Calculated properties

Formula; Space group; Functional; Result
CrCuO₄; P1̄, no. 2; r2SCAN+U+rVV10; "largest atomic magnetic moment 0.70 μ_B; magnetization 0.00 T; energy of the lowest non-ferromagnetic order relative to the ferromagnetic state -7.9 meV per magnetic atom"
Zr₃Ba₈Sb₄O₂₄; Pm3̄m, no. 221; r2SCAN meta-GGA; magnetic moment 0.00 Bohr magnetons per atom
SnZn₂₃Te₂₄; P4̄m2, no. 115; r2SCAN+rVV10; cell volume per atom 28.8 Å^3/atom
Al₂TeO₆; P3̄1m, no. 162; DD-r2SCANH with spin-orbit coupling; theoretical Eg 5.00 eV